First-principles data

| compound | symmetry | functional | result |
|---|---|---|---|
| C₇H₇NO₃ | P-1, no. 2 | r²SCAN+rVV10 | electrons per atom (filled shells, C 2p) 2.6; band centre from the valence band top (filled shells, C 2p) -4.98 eV; electrons per atom (filled shells, H 1s) 0.7; band centre from the valence band top (filled shells, H 1s) -5.96 eV; electrons per atom (filled shells, O 2p) 4.5; band centre from the valence band top (filled shells, O 2p) -3.59 eV |
| BiBO3 | P2/c | DFT (r2SCAN) | electrons per atom (filled shells, O 2p) 5.0; band centre from the valence band top (filled shells, O 2p) -3.88 eV |